Computed values

PBE predicts that BaSi3 (space group I4/mmm) has a ρ of 4.16 g/cm^3, an energy relative to the most stable decomposition products of 98 meV/atom, a cohesive energy of 4.08 eV per atom and a Fermi-level density of states of 0.35 per eV per atom.
r2SCAN+U predicts that F8MnTi (space group Imm2) has a ρ of 3.51 g/cm^3 and an energy relative to the most stable decomposition products of 8 meV/atom.
PBE predicts that L12 CrPt3 (space group Pm-3m) has a ρ of 17.65 g/cm^3, an energy relative to the most stable decomposition products of -47 meV/atom, a cohesive energy of 5.43 eV per atom and a Fermi-level density of states of 1.37 per eV per atom.
r2SCAN+U gives MnNiO5P (space group C2/c) a maximum on-site magnetic moment of 3.41 Bohr magnetons, a saturation magnetization of 0.27 T and a ferromagnetic stabilization energy relative to the lowest competing magnetic order of -9.4 meV per magnetic atom.
r²SCAN predicts that CrK2MnO4 (space group I-4) has a magnetic moment per atom of 0.38 μB per atom.
In the lab, LiMnAs (LiMnP type, P4/nmm) shows a density of 4.02 g/cm³ (measured density). r²SCAN gives LiMnAs (space group P-62m) a ρ of 4.75 g/cm^3, a cohesive energy of 3.13 eV per atom and a Fermi-level density of states of 0.05 per eV per atom.
r2SCAN+U gives AlCoGdLaO6 (space group P-1) a ρ of 7.41 g/cm^3 and an energy relative to the most stable decomposition products of 21 meV/atom.
r²SCAN gives ordered W0.25Mo0.75Si2 (space group P4/mmm) an incompressibility of 223 GPa.
HSE06 predicts that calcium zirconium oxide (CaZrO3) (space group R-3c) has a calculated band-gap energy of 5.56 eV.
HSE06 gives Bi4SnTe4 (space group P-3m1) a magnetic moment per atom of 0.00 μB per atom.
r²SCAN gives Er2Sb2Sn (space group P4/nmm) (remark: 4f moments left out) a magnetic moment per atom of 0.00 μB per atom.
HSE06 gives BiCsF7Lu (space group Cmcm) a static dielectric constant of 10.6.
r²SCAN predicts that B2C6Nb4Ta3 (space group R-3m) has a ρ of 10.36 g/cm^3, an energy relative to the most stable decomposition products of -4 meV/atom, a cohesive energy of 7.88 eV per atom and a Fermi-level density of states of 0.16 per eV per atom.
r2SCAN+D4 gives ordered PI1.5Cl5.5 (space group Cm) a magnetic moment per atom of 0.00 μB per atom.
HSE06 predicts that Ca2F7Lu (space group Imm2) has a volume per atom of 12.3 A^3/atom.
r2SCAN+rVV10 gives Br6KNb (space group I-4) a volume per atom of 33.5 A^3/atom.